Task: estimate the HSE06+SOC result for IrSbAs [P2<sub>1</sub>/c].
Answer: intrinsic carrier density at 600 K 8e+14 cm^-3 and intrinsic carrier density at 900 K 1.1e+17 cm^-3

Task: estimate the r2SCAN+SOC result for ZrOTe [P4/nmm] (remark: The undoped crystal's own electrons and holes change the coefficient by 10 μV/K or more up to 10¹⁸ per cm³ at 600 K and up to 10¹⁹ at 900 K, and the second set's often at heavier doping and lower temperature too. Those values hang on the gap, and on giving electrons and holes the same relaxation time. r2SCAN usually makes a gap too narrow. HSE06 gives these bands a gap of 1.03 eV).
Answer: intrinsic carrier density at 600 K 3.2e+17 cm^-3 and intrinsic carrier density at 900 K 5.5e+18 cm^-3

Task: estimate the HSE06+SOC result for tetradymite-type Bi<sub>2</sub>TeSe<sub>2</sub>.
Answer: intrinsic carrier density at 300 K 8.3e+16 cm^-3, intrinsic carrier density at 600 K 2.4e+18 cm^-3 and intrinsic carrier density at 900 K 1.1e+19 cm^-3

Task: estimate the r2SCAN+SOC result for beta-CdP<sub>2</sub> [P4<sub>3</sub>2<sub>1</sub>2].
Answer: intrinsic carrier density at 900 K 9.7e+15 cm^-3

Q: What does HSE06+SOC give for Bi4SnS7 [P-3m1]?
A: The intrinsic carrier density at 300 K is 2.3e+15 cm^-3, the intrinsic carrier density at 600 K is 8.8e+17 cm^-3 and the intrinsic carrier density at 900 K is 7.6e+18 cm^-3.

Task: estimate the HSE06+SOC result for SiP [R-3m].
Answer: intrinsic carrier density at 600 K 2e+15 cm^-3 and intrinsic carrier density at 900 K 1.3e+17 cm^-3

Task: estimate the HSE06+SOC result for YbZn<sub>2</sub>As<sub>2</sub> [P-3m1].
Answer: intrinsic carrier density at 300 K 3.8e+14 cm^-3, intrinsic carrier density at 600 K 3e+17 cm^-3 and intrinsic carrier density at 900 K 4.6e+18 cm^-3

Q: What does r2SCAN+SOC give for BaPdO<sub>3</sub> [P6<sub>3</sub>mc]?
A: The intrinsic carrier density at 900 K is 1.2e+16 cm^-3.